Computed values

crystal; symmetry; method; result
monoclinic CuYBaTe3; P21/m, #11; r2SCAN+rVV10; "G 21.3 GPa; Young's modulus E 54.2 GPa; Poisson's ratio 0.27; mass density 5.76 g/cm3; K 38.7 GPa; A^U 0.64"
cubic AuMn5S8; F-43m, #216; r²SCAN; Vzz at the Au nucleus 0.00 ×10²¹ V/m²